First-principles data

[MACE-MPA-0 (machine-learned potential)] ScRh3C in Pm-3m, neutral Rh-on-Sc antisite, 35-atom cell, from the pure elements: energy of formation = 4.20 eV
[HSE12] SnSSe, Bi substituting for S in a sheet, 1 in 12: calculated maximum gap around the Fermi energy = 1.137 eV, calculated ε(lowest unoccupied) − ε(highest occupied) = 1.137 eV, total spin magnetic moment of the cell = 1 Bohr magnetons, highest spin moment of any atom = 0.367 Bohr magnetons
[HSE06] Ag₃Te in Pm3̄m, silver-site gold (Au(Ag)), 1 in 24: ΔE_sub = 0.22 eV
[r2SCAN] ScSe₂Y in R3̄m: lattice constant a = 3.974 Å, c-axis length = 19.40 Å
[PBEsol] Ag₂BPd₆ in Fm3̄m: near-Fermi-level density of states (DOS, window half-width ≈ 0.2 eV) = 0.496 states/eV per atom
[r2SCAN] L12 Au₃Cu, gold-site molybdenum (Mo(Au)), 1 in 24 (remark: doubtful): near-Fermi-level density of states (DOS, window half-width ≈ 0.4 eV) = 0.321 states/eV per atom, total spin magnetic moment of the cell = 3.288 Bohr magnetons, highest spin moment of any atom = 2.401 Bohr magnetons
[r2SCAN] Sc2MnRh3 in P-3m1, (10-10) surface, 11.5 Å film: near-Fermi-level density of states (DOS, window half-width ≈ 0.2 eV) = 0.420 states/eV per atom, spin polarisation near the Fermi level = -17.70 %, highest spin moment of any atom = 4.140 Bohr magnetons
[PBEsol] In2Ga2STe3 in R3m, neutral Ga-on-Te antisite (next to 6 Ga), 32-atom cell: near-Fermi-level density of states (DOS, window half-width ≈ 0.4 eV) = 0.370 states/eV per atom
[r2SCAN] Fe₅Si₃ in P6₃/mcm, iron-site copper (Cu(Fe)) (8-fold site), 1 in 20: near-Fermi-level density of states (DOS, window half-width ≈ 0.4 eV) = 0.642 states/eV per atom, spin polarisation near the Fermi level = -56.88 %, total spin magnetic moment of the cell = 34.8 Bohr magnetons, highest spin moment of any atom = 2.259 Bohr magnetons
[vdW-DF-cx] ordered Ta₀.₈Nb₀.₂Ir in P4/mmm, (101) slab, 11.3 Å film: work function = 4.51 eV
[r2SCAN] double perovskite La₂NiO₆Pt, neutral oxygen vacancy (V(O)) (site 3 of 3), 40-atom cell, from the pure elements: energy of formation = 3.09 eV
[r2SCAN] Al₂O₆W in P4₂/mnm, tungsten-site vanadium, 1 in 4: lattice constant a = 4.472 Å, c-axis length = 8.566 Å, average distance from the dopant site to its 6 nearest neighbors = 1.878 Å, per-atom volume change ΔV/V0 = -1.054 %
[vdW-DF-cx] HgCr2O4 in Fd-3m, In substituting for Hg, 1 in 4 (remark: doubtful: the moment doesn't fit the electron count, so bands are partly filled on this k-mesh): total spin magnetic moment of the cell = 24.26 Bohr magnetons, highest spin moment of any atom = 2.884 Bohr magnetons
[PET-OMAD-S (machine-learned potential)] Al₁₁Ti₅ in P4mm, aluminum-site zinc (Zn(Al)) (site 7 of 7), 1 in 22: ΔE_sub = 0.26 eV
[r2SCAN] C₅NbZr₄ in I4/mmm, niobium-site hafnium (Hf(Nb)), 1 in 5: lattice constant a = 3.303 Å, c-axis length = 23.33 Å, average distance from the dopant site to its 6 nearest neighbors = 2.341 Å, per-atom volume change ΔV/V0 = 0.426 %
[HSE06] Cl₂I₄Rb₂Tc in C2/m, (110) slab, 6.1 Å film (remark: doubtful: the run may have ended in a false, metastable or unconverged electronic or spin state): near-Fermi-level density of states (DOS, window half-width ≈ 0.2 eV) = 0.459 states/eV per atom
[PBEsol+DMFT] MnPt₂Zr in I4̄m2, (100) slab, 3.9 Å film: calculated band gap = 0.00 eV
[HSE06] FeAu4 in I4/mmm, (101) surface, 8.4 Å film (remark: doubtful: it includes the strain energy of another functional's geometry): surface energy σ = 1.09 J m⁻²
[PET-OMat-S (machine-learned potential)] InSc₃Zn₂ in P4/mmm, scandium-site titanium (Ti(Sc)) (8-fold site), 1 in 12: ΔE_sub = 0.59 eV
[PBEsol] As₂Cs₅Cu in R3̄m: average volume per atom = 37.0 Å³/atom
[PBEsol] tetragonal barium tungstate, (001) slab, 6.3 Å film: calculated band gap = 4.68 eV
[PET-OMat-S (machine-learned potential)] C₃Cd₂HgN₆ in C2/m: largest normal-mode wavenumber at the simulation cell's Brillouin-zone center = 1997 cm-1
[r2SCAN-L] Mn5Si3-type Si₃Y₅, yttrium-site lanthanum (La(Y)) (8-fold site), 1 in 20 (remark: doubtful: it includes the strain energy of another functional's geometry): ΔE_sub = 0.46 eV
[HSE06] Ag₂Br₆Tc, silver-site magnesium (Mg(Ag)) in a sheet, 1 in 8 (remark: doubtful: the cells may differ in a second way, such as a distortion that only some of them made, so their differences needn't come from the stated change): work function = 6.41 eV
[PET-OMat-S (machine-learned potential)] Ag₃LaZn₂ in P6/mmm, neutral lanthanum interstitial (Laᵢ), 36-atom cell, from the pure elements (remark: doubtful: a label or description may not fit the structure that was computed): energy of formation = 1.45 eV
[HSE06] BiK₄O₁₂Ta₃ in Im3̄m, neutral oxygen interstitial (Oᵢ), 40-atom cell: calculated maximum gap around the Fermi energy = 2.174 eV, calculated ε(lowest unoccupied) − ε(highest occupied) = 2.174 eV
[SevenNet-l3i5 (machine-learned potential)] famatinite Cu3SbS4 in I-42m, Au substituting for Sb, 1 in 4: ΔE_sub = 1.33 eV
[HSE06] AgGaLa₆ in C2/m, silver-site copper (Cu(Ag)), 1 in 4: near-Fermi-level density of states (DOS, window half-width ≈ 0.4 eV) = 1.015 states/eV per atom
[r2SCAN+SOC] Ta3TiCu3 in P-6m2: average volume per atom = 15.0 Å³/atom
[HSE06] InSn in P6̄m2, (112̄0) slab, 9.7 Å film: calculated band gap = 0.00 eV; vs experiment: bulk InSn (phase not stated): band gap = 0 eV (a metal, no gap)
[SevenNet-0 (machine-learned potential)] CrIr₈ in I4/mmm: E_f = -0.12 eV/atom
[HSE06] A15 chromium, vanadium at a substitutional site (14-fold site), 1 in 32: near-Fermi-level density of states (DOS, window half-width ≈ 0.4 eV) = 0.411 states/eV per atom